Within r2SCAN+D3(BJ), a Ge dopant on a Ga site (GeGa) (site 4 of 4) in Ga4SeS3 (P-6m2, #187) (1 out of 24) (remark: doubtful) is found to have a M_tot per cell of 0.250 μB and a largest atomic spin magnetic moment of 0.048 μB.
A Sn dopant on a P site (SnP) in chalcopyrite cadmium germanium phosphide (1 out of 16) was studied in r²SCAN, where its M_tot per cell equals 0.999 μB and its largest atomic spin magnetic moment equals 0.266 μB.
Within r²SCAN, a neutral Te antisite on the S site (TeS) (site 2 of 5) in ZrMo3S5Te3 (P3m1, #156) (36 atoms per supercell) (remark: doubtful) is found to have a M_tot per cell of 2.058 μB.
Within GGA-PBEsol, a Hg dopant on an Ag site (HgAg) in LiAgSO4 (I-4, #82) (1 out of 5) is found to have a M_tot per cell of 1 μB and a largest atomic spin magnetic moment of 0.413 μB.